Calculated properties

r2SCAN on HSE06 geometries run on HfO2 (Pca2_1), complex of Mg at the Hf position and Ta at the Hf position, charge 0, spin 1/2, about C1 symmetry, nucleus: O with 1 Mg at 2.10 Å and 2 Hf at 2.24 Å, with the most spin (remark: this charge is never the stable one; the electron may be partly the host's own) finished: quadrupole coupling eQVzz/h of ¹⁷O = -12.9 MHz, net spin on the atom (in its Voronoi cell) = 0.769 electrons